Calculated properties

Zr2VTe6, sheet
functional: DFT (PBEsol)
a-axis length: 3.743 angstrom
cell length b: 19.52 angstrom
thickness t measured between outermost atomic centres: 3.699 angstrom

Cs2 F6 Fe1 Rb1 (#225)
functional: HSE06 hybrid DFT
theoretical energy gap: 5.29 eV

Lu2 O7 Si2 (#92), neutral Va_Si, 44-atom simulation cell
functional: rSCAN
M_tot per cell: 2 Bohr magnetons
largest on-site spin moment: 0.716 Bohr magnetons

Si11C (Pmm2)
functional: B3PW91
remark: doubtful
theoretical largest Eg near the Fermi energy: 0.622 eV
theoretical E_gap (HOMO-LUMO): 0.622 eV

ordered In0.2Ga0.8Sb(100) surface (#44), film thickness 8.8 Å
functional: DFT (PBEsol)
theoretical minimum vertical band gap: 0.585 eV

Ca1 O3 Zr1(010) surface (#63), film thickness 15.5 Å
functional: rigid-ion Morse (force field)
surface energy σ: 1.89 J/m2

CuGaSn3O8 (Cm)
functional: DFT (PBEsol)
density of states within about 0.4 eV of the Fermi energy: 0.381 states/eV per atom

Cs2 Sn1 Te4 Zn2 (#12)
functional: r2SCAN meta-GGA
formation enthalpy: -0.78 eV per atom

Ba1 Ge1 Si1 (#13)
functional: r2SCAN meta-GGA
a-axis length: 5.382 angstrom
cell length b: 8.305 angstrom
cell length c: 7.173 angstrom
mass per unit volume: 4.931 g cm⁻³
mean distance to the closest neighbouring atom: 2.755 angstrom
β (conventional cell): 90.12 degrees

Y2PtTe (R-3m)
functional: DFT (PBEsol)
ΘD (elastic): 221.5 K

Al1 Co2 Ta2(100) surface (#127), film thickness 13.6 Å
functional: r2SCAN meta-GGA
density of states within about 0.2 eV of the Fermi energy: 0.708 states/eV per atom

In1 Ni6 Sc8 Sn1 (#10)
functional: MACE-MPA-0 (machine-learned potential)
formation enthalpy: -0.46 eV per atom